DFT results

## La2Pt4Ga3Ge (space group P-4m2)
DFT-r2SCAN results
minimum platinum–gallium bond distance d_min: 2.50 angstrom
minimum platinum–germanium bond distance d_min: 2.54 angstrom
minimum lanthanum–gallium bond distance d_min: 3.31 angstrom

## Zr2Mn3Ni4 (space group C2/m)
DFT-r2SCAN results
ρλ figure of merit along the worst transport axis: 35.1 ×10⁻¹⁶ Ω m²

## Ba3In2WO9 (space group Immm)
DFT-r2SCAN results
ΔHf: -2.62 eV/atom

## α-ZnSO4
DFT-r2SCAN results
mean atoms-in-molecules (AIM) charge on Zn: 1.49 e
mean atoms-in-molecules (AIM) charge on S: 4.10 e
mean atoms-in-molecules (AIM) charge on O: -1.40 e

## CoPS (space group Pca21)
DFT-r2SCAN results
volume per atom: 13.2 Å^3/atom

## Ba3InGe (space group C2/m)
DFT-r2SCAN results
ΔE_hull: 104 meV per atom
cohesion energy: 2.99 eV/atom
ρ: 4.96 g/cm^3

## Hf2Nb4C3S3 (space group C2/c)
DFT-r2SCAN results
DOS at the Fermi level (SOC included): 0.29 per eV per atom
atomisation energy per atom including spin-orbit effects: 6.90 eV/atom

## TlNiCoCl6 (space group P312)
r2SCAN+U+rVV10 results
electron DOS effective mass: 6.1 m0
NC (300 K): 3.8e+20 per cm³
gap to the next-higher conduction band in the same spin channel: 0.02 eV
spin splitting between the conduction band edges: 0.00 eV
hole effective mass mh*: 1.2 m0
DOS effective mass m*_DOS (holes): 1.1 m0

## Sr3In2F12 (space group P4/mbm)
DFT-r2SCAN results
∂Eg/∂p: 58.6 meV/GPa
calculated slope of Eg versus the natural logarithm of volume: -4.30 eV
calculated volume deformation potential of the minimum direct band gap: -4.52 eV
incompressibility K: 73.4 GPa

## Mg3Pt12In (space group P4/mmm)
DFT-r2SCAN results
absorptive part of the interband relative permittivity at 0.5 eV: 59
absorptive part of the interband relative permittivity at 0.75 eV: 36
absorptive part of the interband relative permittivity at 1 eV: 33
absorptive part of the interband relative permittivity at 1.25 eV: 36
absorptive part of the interband relative permittivity at 1.5 eV: 31
absorptive part of the interband relative permittivity at 2 eV: 33

## ZnGa4Al4 (space group I4/mmm)
DFT-r2SCAN results
unscreened plasma frequency: 10.58 eV
root-mean-square Fermi velocity: 14.0 ×10⁵ m/s
interconnect figure of merit ρλ: 6.47 ×10⁻¹⁶ Ω m²
minimum unscreened plasma frequency: 10.37 eV
maximum plasma frequency: 10.99 eV
ρ0λ along the best axis: 6.00 ×10⁻¹⁶ Ω m²

## Ti2PdPt3 (space group Cmmm)
DFT-r2SCAN results
Pd quadrupolar coupling constant CQ (absolute value): 71.2 MHz
frequency of the uppermost Pd NQR line: 20.6 MHz